Simulation summary

Within HSE06+SOC, hole carriers in Al2MgSe2Te2 (space group C2) is found to have a Seebeck coefficient at 600 K (doping 1e+18 per cm³) of 678 μV/K, a Seebeck coefficient at 600 K (doping 1e+19 per cm³) of 480 μV/K, a Seebeck coefficient at 600 K (doping 1e+20 per cm³) of 291 μV/K and a Seebeck coefficient at 600 K (doping 1e+21 per cm³) of 116 μV/K.
Within r²SCAN+SOC, hole carriers in H2O8Se2Zn (space group P2_1/c) (remark: The holes are so heavy that they may hop rather than move in bands, which the calculation assumes) is found to have a Seebeck coefficient at 600 K (doping 1e+18 per cm³) of 825 μV/K, a Seebeck coefficient at 600 K (doping 1e+19 per cm³) of 627 μV/K, a Seebeck coefficient at 600 K (doping 1e+20 per cm³) of 428 μV/K and a Seebeck coefficient at 600 K (doping 1e+21 per cm³) of 231 μV/K.
Electrons in Cu4SiP8 (space group I41/a) was studied in HSE06+SOC, where its Seebeck coefficient at 600 K (doping 1e+18 per cm³) equals -667 μV/K, its Seebeck coefficient at 600 K (doping 1e+19 per cm³) equals -469 μV/K, its Seebeck coefficient at 600 K (doping 1e+20 per cm³) equals -278 μV/K and its Seebeck coefficient at 600 K (doping 1e+21 per cm³) equals -108 μV/K.
Electrons in AsPO5 (space group P212121) was studied in r²SCAN+SOC, where its Seebeck coefficient at 600 K (doping 1e+18 per cm³) equals -500 μV/K, its Seebeck coefficient at 600 K (doping 1e+19 per cm³) equals -304 μV/K and its Seebeck coefficient at 600 K (doping 1e+20 per cm³) equals -129 μV/K.
Within HSE06+SOC, hole carriers in Al4O15Sr6Y2 (space group C2) (remark: The holes are so heavy that they may hop rather than move in bands, which the calculation assumes) is found to have a Seebeck coefficient at 600 K (doping 1e+18 per cm³) of 790 μV/K, a Seebeck coefficient at 600 K (doping 1e+19 per cm³) of 592 μV/K, a Seebeck coefficient at 600 K (doping 1e+20 per cm³) of 394 μV/K and a Seebeck coefficient at 600 K (doping 1e+21 per cm³) of 202 μV/K.
Within HSE06+SOC, hole carriers in AuO (space group C2/c) is found to have a Seebeck coefficient at 600 K (doping 1e+18 per cm³) of 36 μV/K, a Seebeck coefficient at 600 K (doping 1e+19 per cm³) of 47 μV/K, a Seebeck coefficient at 600 K (doping 1e+20 per cm³) of 123 μV/K and a Seebeck coefficient at 600 K (doping 1e+21 per cm³) of 72 μV/K.
Within r²SCAN+SOC, electron transport in F6InY (space group Fm-3m) is found to have a Seebeck coefficient at 600 K (doping 1e+18 per cm³) of -532 μV/K, a Seebeck coefficient at 600 K (doping 1e+19 per cm³) of -335 μV/K, a Seebeck coefficient at 600 K (doping 1e+20 per cm³) of -154 μV/K and a Seebeck coefficient at 600 K (doping 1e+21 per cm³) of -43 μV/K.
Within HSE06+SOC, electron transport in La2O7ScTa (space group Imma) is found to have a Seebeck coefficient at 600 K (doping 1e+18 per cm³) of -691 μV/K, a Seebeck coefficient at 600 K (doping 1e+19 per cm³) of -492 μV/K, a Seebeck coefficient at 600 K (doping 1e+20 per cm³) of -296 μV/K and a Seebeck coefficient at 600 K (doping 1e+21 per cm³) of -108 μV/K.
Electron transport in huntite-type Al3B4O12Y was studied in r²SCAN+SOC, where its Seebeck coefficient at 600 K (doping 1e+18 per cm³) equals -772 μV/K, its Seebeck coefficient at 600 K (doping 1e+19 per cm³) equals -574 μV/K, its Seebeck coefficient at 600 K (doping 1e+20 per cm³) equals -375 μV/K and its Seebeck coefficient at 600 K (doping 1e+21 per cm³) equals -174 μV/K.
Electron transport in Ba2N4TiZr (space group P4mm) was studied in HSE06+SOC, where its Seebeck coefficient at 600 K (doping 1e+18 per cm³) equals -524 μV/K, its Seebeck coefficient at 600 K (doping 1e+19 per cm³) equals -326 μV/K and its Seebeck coefficient at 600 K (doping 1e+20 per cm³) equals -132 μV/K.
Electron transport in B6HfO18Sr7 (space group R-3) was studied in r²SCAN+SOC, where its Seebeck coefficient at 600 K (doping 1e+18 per cm³) equals -540 μV/K, its Seebeck coefficient at 600 K (doping 1e+19 per cm³) equals -344 μV/K, its Seebeck coefficient at 600 K (doping 1e+20 per cm³) equals -160 μV/K and its Seebeck coefficient at 600 K (doping 1e+21 per cm³) equals -32 μV/K.
Within HSE06+SOC, electrons in Li2Sn(OH)6·2H2O (space group P21/c) is found to have a Seebeck coefficient at 600 K (doping 1e+18 per cm³) of -499 μV/K, a Seebeck coefficient at 600 K (doping 1e+19 per cm³) of -303 μV/K and a Seebeck coefficient at 600 K (doping 1e+20 per cm³) of -129 μV/K.
Hole carriers in BaN6 (space group P2_1/m) was studied in HSE06+SOC, where its Seebeck coefficient at 600 K (doping 1e+18 per cm³) equals 785 μV/K, its Seebeck coefficient at 600 K (doping 1e+19 per cm³) equals 587 μV/K, its Seebeck coefficient at 600 K (doping 1e+20 per cm³) equals 390 μV/K and its Seebeck coefficient at 600 K (doping 1e+21 per cm³) equals 204 μV/K.
Electron transport in Ag2S4SnSr (space group I222) was studied in r²SCAN+SOC (remark: The undoped crystal's own electrons and holes change the coefficient by 10 μV/K or more up to 10¹⁸ per cm³ at 900 K, and the second set's often at heavier doping and lower temperature too. Those values hang on the gap, and on giving electrons and holes the same relaxation time. r2SCAN usually makes a gap too narrow. HSE06 gives these bands a gap of 1.11 eV), where its Seebeck coefficient at 600 K (doping 1e+18 per cm³) equals -433 μV/K, its Seebeck coefficient at 600 K (doping 1e+19 per cm³) equals -246 μV/K and its Seebeck coefficient at 600 K (doping 1e+20 per cm³) equals -89 μV/K.
Within r²SCAN+SOC, hole carriers in CuO8P3 (space group C2/m) (remark: The holes are so heavy that they may hop rather than move in bands, which the calculation assumes) is found to have a Seebeck coefficient at 600 K (doping 1e+18 per cm³) of 827 μV/K, a Seebeck coefficient at 600 K (doping 1e+19 per cm³) of 628 μV/K, a Seebeck coefficient at 600 K (doping 1e+20 per cm³) of 430 μV/K and a Seebeck coefficient at 600 K (doping 1e+21 per cm³) of 227 μV/K.
Within r²SCAN+SOC, hole carriers in CaO8P2Ti (space group C2/m) is found to have a Seebeck coefficient at 600 K (doping 1e+18 per cm³) of 784 μV/K, a Seebeck coefficient at 600 K (doping 1e+19 per cm³) of 585 μV/K, a Seebeck coefficient at 600 K (doping 1e+20 per cm³) of 387 μV/K and a Seebeck coefficient at 600 K (doping 1e+21 per cm³) of 188 μV/K.
Within r²SCAN+SOC, hole carriers in AlCuTe4Zn2 (space group I-42m) is found to have a Seebeck coefficient at 600 K (doping 1e+18 per cm³) of 564 μV/K, a Seebeck coefficient at 600 K (doping 1e+19 per cm³) of 368 μV/K, a Seebeck coefficient at 600 K (doping 1e+20 per cm³) of 186 μV/K and a Seebeck coefficient at 600 K (doping 1e+21 per cm³) of 70 μV/K.
Within r²SCAN+SOC, electrons in ZnBe2S3 (space group Fdd2) is found to have a Seebeck coefficient at 600 K (doping 1e+18 per cm³) of -533 μV/K, a Seebeck coefficient at 600 K (doping 1e+19 per cm³) of -340 μV/K, a Seebeck coefficient at 600 K (doping 1e+20 per cm³) of -178 μV/K and a Seebeck coefficient at 600 K (doping 1e+21 per cm³) of -58 μV/K.
Electron transport in AgIn5Te8 (space group P-42m) was studied in HSE06+SOC, where its Seebeck coefficient at 600 K (doping 1e+18 per cm³) equals -384 μV/K, its Seebeck coefficient at 600 K (doping 1e+19 per cm³) equals -219 μV/K and its Seebeck coefficient at 600 K (doping 1e+20 per cm³) equals -116 μV/K.
Hole carriers in Al2Mg2Se5 (space group P-3m1) was studied in HSE06+SOC, where its Seebeck coefficient at 600 K (doping 1e+18 per cm³) equals 568 μV/K, its Seebeck coefficient at 600 K (doping 1e+19 per cm³) equals 372 μV/K, its Seebeck coefficient at 600 K (doping 1e+20 per cm³) equals 197 μV/K and its Seebeck coefficient at 600 K (doping 1e+21 per cm³) equals 102 μV/K.
Within r²SCAN+SOC, hole carriers in As3AuSn2 (space group Cc) (remark: The undoped crystal's own electrons and holes change the coefficient by 10 μV/K or more up to 10²⁰ per cm³ at 300 K, up to 10²⁰ at 600 K and up to 10²¹ at 900 K, and the second set's often at heavier doping and lower temperature too. Those values, of which some even have their sign reversed, hang on the overlap, and on giving electrons and holes the same relaxation time. r2SCAN can close a real gap. HSE06 gives these bands no gap) is found to have a Seebeck coefficient at 600 K (doping 1e+18 per cm³) of -24 μV/K, a Seebeck coefficient at 600 K (doping 1e+19 per cm³) of -22 μV/K, a Seebeck coefficient at 600 K (doping 1e+20 per cm³) of -9 μV/K and a Seebeck coefficient at 600 K (doping 1e+21 per cm³) of 50 μV/K.
Electron transport in Ca2Hf7O16 (space group R-3) was studied in HSE06+SOC, where its Seebeck coefficient at 600 K (doping 1e+18 per cm³) equals -755 μV/K, its Seebeck coefficient at 600 K (doping 1e+19 per cm³) equals -556 μV/K, its Seebeck coefficient at 600 K (doping 1e+20 per cm³) equals -357 μV/K and its Seebeck coefficient at 600 K (doping 1e+21 per cm³) equals -150 μV/K.
Electrons in AgIn2AsTe2 (space group I-4m2) was studied in HSE06+SOC, where its Seebeck coefficient at 600 K (doping 1e+18 per cm³) equals -215 μV/K and its Seebeck coefficient at 600 K (doping 1e+19 per cm³) equals -88 μV/K.
Hole carriers in GaIn3N4 (space group Cm) was studied in HSE06+SOC, where its Seebeck coefficient at 600 K (doping 1e+18 per cm³) equals 680 μV/K, its Seebeck coefficient at 600 K (doping 1e+19 per cm³) equals 482 μV/K, its Seebeck coefficient at 600 K (doping 1e+20 per cm³) equals 295 μV/K and its Seebeck coefficient at 600 K (doping 1e+21 per cm³) equals 143 μV/K.